DFT results

When tetragonal Sr2ZrHfO6 (I4/m) is calculated with DFT-PBEsol, the formation energy from the elements is -3.44 eV/atom.

When orthorhombic Zn5S4Se (Imm2) is calculated with DFT (LDA) (remark: doubtful: it includes the strain energy of another functional's geometry), the formation energy from the elements is -0.88 eV/atom.

We ran DFT-PBEsol on tetragonal Ba2TaSnO6 (P4/mmm) and found that its formation energy from the elements is -2.62 eV/atom.

When Zn8SSe4Te3 (P3m1) is calculated with PET-OMat-S (machine-learned potential), the formation energy from the elements is -0.60 eV/atom.

When rhombohedral Ta3Mn3Al2 (R3m) is calculated with PET-OMat-S (machine-learned potential), the formation energy from the elements is -0.14 eV/atom.

When hexagonal ScBN2 (P-6m2) is calculated with optB86b-vdW, the formation energy from the elements is -0.06 eV/atom.

We ran MS2 on tetragonal W2MoC3Si3 (I4mm) (remark: doubtful: it includes the strain energy of another functional's geometry) and found that its formation energy from the elements is 0.48 eV/atom.

When trigonal AlPN2 (P3m1) is calculated with DFT (LDA) (remark: doubtful: it includes the strain energy of another functional's geometry), the formation energy from the elements is -0.56 eV/atom.

We ran TPSS on tetragonal Ca2TiPbO6 (P4/mmm) and found that its formation energy from the elements is -2.29 eV/atom.

When MgSnN2 (R3m) is calculated with AM05, the formation energy from the elements is -0.33 eV/atom.

We ran DFT-PBEsol on orthorhombic TiNiAl2 (Pmc21) and found that its formation energy from the elements is -0.34 eV/atom.

We ran DFT-PBEsol on tetragonal Pb2HfZrO6 (I4mm) and found that its formation energy from the elements is -2.61 eV/atom.

We ran r2SCAN+SOC on monoclinic Sn7Ge3Si6 (Pm) (remark: doubtful: it includes the strain energy of another functional's geometry) and found that its formation energy from the elements is 0.18 eV/atom.

When orthorhombic GeSi2O6 (C222) is calculated with DFT-PBEsol (remark: doubtful: it includes the strain energy of another functional's geometry), the formation energy from the elements is -2.35 eV/atom.

We ran DFT-PBEsol on tetragonal BaSr3Al2Nb2O12 (I4mm) and found that its formation energy from the elements is -3.03 eV/atom.

We ran DFT-PBEsol on ThFeSe3 (Cmcm) and found that its formation energy from the elements is -1.08 eV/atom.

When monoclinic SnGe2Te3 (C2/m) is calculated with DFT-PBE, the formation energy from the elements is -0.14 eV/atom.

We ran optB88-vdW on rhombohedral TaV6N7 (R-3) (remark: doubtful: it includes the strain energy of another functional's geometry) and found that its formation energy from the elements is -1.40 eV/atom.

We ran DFT-PBE on tetragonal Sr2TiSnO6 (P4/mcc) and found that its formation energy from the elements is -2.66 eV/atom.

We ran DFT (LDA) on trigonal MgZn7S6Se2 (P3m1) (remark: doubtful: it includes the strain energy of another functional's geometry) and found that its formation energy from the elements is -0.90 eV/atom.

We ran DFT-r2SCAN on rhombohedral Mg2Zn5O7 (R3m) and found that its formation energy from the elements is -2.01 eV/atom.

We ran DFT-PBE on Ti3Hf3N8 (Imm2) and found that its formation energy from the elements is -1.42 eV/atom.

When rhombohedral Cd2Zn3Te5 (R3m) is calculated with DFT-PBEsol, the formation energy from the elements is -0.37 eV/atom.

We ran DFT-PBE on monoclinic Cu7Zn (P2/m) and found that its formation energy from the elements is -0.02 eV/atom.